Simulation summary

[r2SCAN] SrRhPF (#129): formation enthalpy = -2.27 eV/atom
[r2SCAN+U] Ba₂YMoO₆ (#14): formation enthalpy = -3.09 eV/atom
[r2SCAN] FeCo₅Al₆ (#65): formation enthalpy = -0.48 eV/atom
[r2SCAN] La5Ni2Sb (I4/mcm): formation enthalpy = -0.52 eV/atom
[r2SCAN] Ti₈Ge₂Sb (#12): formation enthalpy = -0.45 eV/atom
[r2SCAN] Sr₂Pb₂HoCu₃O₈ (#123): formation enthalpy = -1.93 eV/atom
[r2SCAN] MgRh₂Zn (#225): formation enthalpy = -0.45 eV/atom
[r2SCAN] HfZrSbAs (#187): formation enthalpy = -1.03 eV/atom
[r2SCAN] 36H-SiC: formation enthalpy = -0.30 eV/atom [observed: SiC (phase not stated): formation enthalpy = -65.3 kJ/mol, or -0.338 eV/atom (298 K, marked uncertain)]
[r2SCAN+rVV10] C4H6N8O4 (Fdd2): formation enthalpy = -0.15 eV/atom
[r2SCAN+rVV10] Rb₂Cd₃Cl₈ (#12): formation enthalpy = -1.70 eV/atom
[r2SCAN] Cr4GaGeC2 (P-6m2): formation enthalpy = -0.07 eV/atom